Simulation summary

| Compound | Space group | Case | Functional | Remark | Result |
|---|---|---|---|---|---|
| TiC | Fm-3m, cubic | Au diffusing by the vacancy mechanism, substituting for C, as a complex with a vacant C site | RPBE on r2SCAN geometries | the same calculation in r2SCAN missed its lab check | Ea for diffusion at constant cv 2.76 eV |
| amorphous 2:1:2 indium-gallium-zinc oxide | - | Zn atom (bonded to 5 O at 1.95 to 2.31 Å), pristine, quenched model 2 | r2SCAN with semicore states | such values missed their lab check; a learned potential made the glass | ⁶⁷Zn NQCC (C_Q) -21.1 MHz |